We ran ωB97X-D3(BJ) on gaseous Zn(allyl)Me⁻ (doublet, anion of: (allyl)(methyl)zinc) (remark: the ion is at best metastable) and found that its net Hirshfeld charge on the Zn atom is -0.04 e, its net charge on the allyl group from Hirshfeld population analysis is -0.54 e, its Hirshfeld charge on the CH₃ ligand is -0.42 e, its integrated spin density on the Zn atom (Hirshfeld partitioning) is 0.71, its Hirshfeld spin population on the allyl ligand is 0.16 and its Hirshfeld spin population of the methyl group is 0.14.

We ran ωB97X-D3(BJ) on gaseous Zn(acac)2⁻ (doublet, anion of: bis(acetylacetonato)zinc) and found that its net Hirshfeld charge on the Zn atom is 0.55 e, its least positive Hirshfeld charge on one acetylacetonato ligand is -1.11 e, its most positive Hirshfeld charge on one acetylacetonato ligand is -0.44 e, its integrated spin density on the Zn atom (Hirshfeld partitioning) is 0.01, its lowest Hirshfeld spin population on one acetylacetonato ligand is 0.00 and its highest Hirshfeld spin population on one acetylacetonato ligand is 0.98.

When gaseous Zn(allyl)2⁻ (doublet, rearranged, anion of: bis(allyl)zinc) is calculated with ωB97X-D3(BJ), the net Hirshfeld charge on the Zn atom is 0.03 e and the integrated spin density on the Zn atom (Hirshfeld partitioning) is 0.70.

When gaseous ZnMe2(OMe2) (name: (dimethyl ether)dimethylzinc) is calculated with ωB97X-D3(BJ), the net Hirshfeld charge on the Zn atom is 0.43 e, the net charge on each methyl ligand from Hirshfeld population analysis is -0.28 e and the Hirshfeld charge on the dimethyl ether ligand is 0.12 e.